Computed values

Task: estimate the PBEsol result for SrFe2O6 [No. 193] (with the lattice vectors of SrRu2O6).
Answer: C44 28.63 GPa, maximum local spin moment 2.345 Bohr magnetons, polycrystalline Poisson's ratio ν (Hill average) 0.253, polycrystalline longitudinal elastic wave velocity vl 5.356 km/s, vt (polycrystal) 3.078 km/s and elastic Debye temperature θD 427.0 K

Q: What does SevenNet-0 (machine-learned potential) give for ScInSe2 [No. 166] (with the lattice vectors of DyInSe2)?
A: The C44 is 11.04 GPa, the polycrystalline Poisson's ratio ν (Hill average) is 0.288, the polycrystalline longitudinal elastic wave velocity vl is 3.280 km/s, the vt (polycrystal) is 1.789 km/s and the elastic Debye temperature θD is 193.6 K.

Q: What does PET-OMat-S (machine-learned potential) give for CrZn3 [No. 139]?
A: The C44 is 67.96 GPa, the polycrystalline Poisson's ratio ν (Hill average) is 0.249, the polycrystalline longitudinal elastic wave velocity vl is 4.222 km/s, the vt (polycrystal) is 2.440 km/s and the elastic Debye temperature θD is 331.5 K.

Q: What does PBEsol give for Sc2FeCo3 [R-3m]?
A: The C44 is 53.29 GPa, the polycrystalline Poisson's ratio ν (Hill average) is 0.272, the polycrystalline longitudinal elastic wave velocity vl is 5.343 km/s, the vt (polycrystal) is 2.992 km/s and the elastic Debye temperature θD is 420.4 K.